First-principles data

[optB88-vdW on rev-vdW-DF2 geometries] pristine (001) facet of monoclinic-phase ZrO2, ordered monolayer of the amine C8H19N (R-NH2 → RNH2*, R = octyl), Γ = 2.48 molecules nm⁻², 2/cell (remark: this kind of calculation missed its lab check; such changes were mostly too negative; the surface may rebuild to a lower form; includes a rearrangement of the surface): work function change upon coating (vacuum level shift, no band bending) = -1.60 eV
[r2SCAN+rVV10 on rev-vdW-DF2 geometries] H–Si(110) (one H on each surface Si), ordered monolayer of the alkene C8H8 (Si-H* + R-CH=CH2 → Si-CH2CH2R*, R = phenyl), Γ = 4.79 molecules nm⁻², 2/cell (remark: this kind of calculation missed its lab check; such changes were mostly too negative): work function change upon coating (vacuum level shift, no band bending) = -0.57 eV
[BEEF-vdW on rev-vdW-DF2 geometries] bare Rh(111), ordered monolayer of the sulfonic acid C18H38O3S (R-SO3H → RSO3* + ½ H2, R = octadecyl), 4.02 molecules per nm², 1 per cell (remark: this kind of calculation missed its lab check; such changes were mostly too negative): WF shift vs. uncoated substrate = -2.43 eV
[optB88-vdW on rev-vdW-DF2 geometries] Pt(111) (clean surface), ordered monolayer of the carboxylic acid C12H24O2 (R-COOH → RCOO* + ½ H2, R = undecyl), Γ = 3.75 molecules nm⁻², 1/cell (remark: this kind of calculation missed its lab check; such changes were mostly too negative; noisy by about 0.05 eV): WF shift vs. uncoated substrate = -1.86 eV
[r2SCAN+rVV10 on rev-vdW-DF2 geometries] bare (010) facet of the β polymorph of Ga2O3, ordered monolayer of the alcohol C18H38O (R-OH → RO* + H*, R = octadecyl, H* on a surface anion), Γ = 4.37 molecules nm⁻², 3/cell (remark: this kind of calculation missed its lab check; such changes were mostly too negative): work function change upon coating (vacuum level shift, no band bending) = -1.79 eV
[rev-vdW-DF2] unmodified GaN (10-10) surface, ordered monolayer of the carboxylic acid C5H10O2 (R-COOH → RCOO* + H*, R = butyl, H* on a surface anion), Γ = 4.06 molecules nm⁻², 2/cell (remark: this kind of calculation missed its lab check; such changes were mostly too negative): work function change upon coating (vacuum level shift, no band bending) = -0.94 eV
[BEEF-vdW on rev-vdW-DF2 geometries] clean α-Al2O3(1-102) surface, ordered monolayer of the phosphonic acid C6H7O3P (R-PO(OH)2 → RPO3H* + H*, R = phenyl, H* on a surface anion), Γ = 4.11 molecules nm⁻², 2/cell (remark: this kind of calculation missed its lab check; such changes were mostly too negative; protons moved, so the layer isn't quite the equation's product): work function change upon coating (vacuum level shift, no band bending) = -0.65 eV
[optB88-vdW on rev-vdW-DF2 geometries] hydroxylated rutile SnO2(110), with 4.7 terminal OH and 4.7 bridging OH per nm², ordered monolayer of the silanetriol C12H28O3Si (O-H* + R-Si(OH)3 → O-Si(OH)2R* + H2O, R = dodecyl), Γ = 3.11 molecules nm⁻², 2/cell (remark: this kind of calculation missed its lab check; sensitive to the slab's thickness; such changes were mostly too negative; the silanes aren't cross-linked): work function change upon coating (vacuum level shift, no band bending) = 0.22 eV
[r2SCAN+rVV10 on rev-vdW-DF2 geometries] Ni(111) (clean surface), ordered monolayer of the amine C6H7N (R-NH2 → RNH2*, R = phenyl), Γ = 3.21 molecules nm⁻², 1/cell (remark: this kind of calculation missed its lab check; such changes were mostly too negative): WF shift vs. uncoated substrate = -1.94 eV
[BEEF-vdW on rev-vdW-DF2 geometries] unmodified ZrN (100) surface, ordered monolayer of the carboxylic acid C9H18O2 (R-COOH → RCOO* + ½ H2, R = octyl), Γ = 3.18 molecules nm⁻², 1/cell (remark: this kind of calculation missed its lab check; such changes were mostly too negative): WF shift vs. uncoated substrate = 0.16 eV
[rev-vdW-DF2] Pd(111) (clean surface), ordered monolayer of the amine C4H11N (R-NH2 → RNH2*, R = butyl), Γ = 5.09 molecules nm⁻², 1/cell (remark: this kind of calculation missed its lab check; r2SCAN+rVV10's magnetism here may be an artefact; such changes were mostly too negative): WF shift vs. uncoated substrate = -3.18 eV
[rev-vdW-DF2] Al(111) (clean surface), ordered monolayer of the phosphonic acid C2H7O3P (R-PO(OH)2 → RPO3H* + ½ H2, R = ethyl), Γ = 4.84 molecules nm⁻², 1/cell (remark: this kind of calculation missed its lab check; such changes were mostly too negative; a thicker slab binds a little more weakly): WF shift vs. uncoated substrate = -2.14 eV
[rev-vdW-DF2] unmodified TiN (100) surface, ordered monolayer of the thiol C6HF5S (R-SH → RS* + ½ H2, R = pentafluorophenyl), Γ = 3.74 molecules nm⁻², 2/cell (remark: this kind of calculation missed its lab check; such changes were mostly too negative): WF shift vs. uncoated substrate = 2.62 eV
[r2SCAN+rVV10 on rev-vdW-DF2 geometries] unmodified NiAl (110) surface, ordered monolayer of the phosphonic acid C4H11O3P (R-PO(OH)2 → RPO3* + H2, R = butyl), Γ = 4.33 molecules nm⁻², 1/cell (remark: this kind of calculation missed its lab check; such changes were mostly too negative): WF shift vs. uncoated substrate = -2.25 eV
[BEEF-vdW on rev-vdW-DF2 geometries] bare rutile TiO2(110), ordered monolayer of the carboxylic acid C12H24O3 (R-COOH → RCOO* + H*, R = 11-hydroxyundecyl, H* on a surface anion), 3.49 molecules per nm², 2 per cell (remark: this kind of calculation missed its lab check; sensitive to the slab's thickness; such changes were mostly too negative): work function change upon coating (vacuum level shift, no band bending) = -0.91 eV
[BEEF-vdW on rev-vdW-DF2 geometries] Mo(110) (clean surface), ordered monolayer of C6H6O (R-OH → RO* + ½ H2, R = phenyl), Γ = 4.77 molecules nm⁻², 2/cell (remark: this kind of calculation missed its lab check; such changes were mostly too negative): WF shift vs. uncoated substrate = -1.41 eV
[r2SCAN+rVV10 on rev-vdW-DF2 geometries] Ir(111) (clean surface), ordered monolayer of the sulfonic acid C8H18O3S (R-SO3H → RSO3* + ½ H2, R = octyl), Γ = 5.24 molecules nm⁻², 1/cell (remark: this kind of calculation missed its lab check; such changes were mostly too negative): WF shift vs. uncoated substrate = -3.56 eV
[rev-vdW-DF2] unmodified TiC (100) surface, ordered monolayer of the thiol C8H18S (R-SH → RS* + ½ H2, R = octyl), Γ = 5.36 molecules nm⁻², 1/cell (remark: this kind of calculation missed its lab check; such changes were mostly too negative): WF shift vs. uncoated substrate = -2.12 eV
[BEEF-vdW on rev-vdW-DF2 geometries] unmodified RuO2 (110) surface, ordered monolayer of the sulfonic acid C4H10O3S (R-SO3H → RSO3* + H*, R = butyl, H* on a surface anion), Γ = 5.1 molecules nm⁻², 2/cell (remark: this kind of calculation missed its lab check; r2SCAN+rVV10's magnetism here may be an artefact; such changes were mostly too negative; not every molecule is bonded to the surface; without spin, though the layer may be magnetic): WF shift vs. uncoated substrate = 0.42 eV
[rev-vdW-DF2] bare Ag(111), ordered monolayer of the phosphonic acid C12H24F3O3P (R-PO(OH)2 → RPO3H* + ½ H2, R = 12,12,12-trifluorododecyl), 3.47 molecules per nm², 1 per cell (remark: this kind of calculation missed its lab check; such changes were mostly too negative): WF shift vs. uncoated substrate = 0.66 eV
[rev-vdW-DF2] Ta(110) (clean surface), ordered monolayer of the phosphonic acid C11H25O3P (R-PO(OH)2 → RPO3H* + ½ H2, R = undecyl), Γ = 5.21 molecules nm⁻², 2/cell (remark: this kind of calculation missed its lab check; such changes were mostly too negative): WF shift vs. uncoated substrate = -2.79 eV
[optB88-vdW on rev-vdW-DF2 geometries] bare AlN(10-10), ordered monolayer of the phosphonic acid C11H23O3P (R-PO(OH)2 → RPO3H* + H*, R = undec-10-enyl, H* on a surface anion), 3.24 molecules per nm², 1 per cell (remark: this kind of calculation missed its lab check; such changes were mostly too negative; protons moved, so the layer isn't quite the equation's product): work function change upon coating (vacuum level shift, no band bending) = 0.94 eV
[r2SCAN+rVV10 on rev-vdW-DF2 geometries] Ti(0001) (clean surface), ordered monolayer of the amine C12H27N (R-NH2 → RNH2*, R = dodecyl), Γ = 4.49 molecules nm⁻², 1/cell (remark: this kind of calculation missed its lab check; r2SCAN+rVV10's magnetism here may be an artefact; such changes were mostly too negative; without spin, though the layer may be magnetic): WF shift vs. uncoated substrate = -2.90 eV
[BEEF-vdW on rev-vdW-DF2 geometries] bare tetragonal SrTiO3(001), TiO2-ended, ordered monolayer of the thiol C4H10S (R-SH → RS* + H*, R = butyl, H* on a surface anion), Γ = 4.95 molecules nm⁻², 3/cell (remark: this kind of calculation missed its lab check; such changes were mostly too negative; protons moved, so the layer isn't quite the equation's product): work function change upon coating (vacuum level shift, no band bending) = -0.21 eV